Simulation summary

Crystal & Functional & Remark & Elevation of the hydrogen atom above the sheet's outer plane of atoms with charge 0 [Å] & net Bader charge of H in the 0 charge state [e] & μ$_{spin}$, net, at charge -1 [μB] & H–W bond length to the nearest neighbor (q = -1) [Å] & Elevation of the hydrogen atom above the sheet's outer plane of atoms with charge -1 [Å] & net Bader charge of H in the -1 charge state [e] \\
\hline
adatom of H on free-standing monolayer WSe2 (2H) under 4% biaxial tension & DFT-HSE06 & the same atoms are lower as another defect; such sites, shapes and spins missed their lab check & 0.18 & -0.12 & 0.0 & 1.67 & 0.22 & -0.14 \\